Calculations on ordered SrTe0.5Se2.5 in Cmm2, no. 35 with B3LYP (remark: doubtful: it includes the strain energy of another functional's geometry) yield an energy of mixing from SrTe3 and SrSe3 in the P-421m structure of -18.58 meV/atom.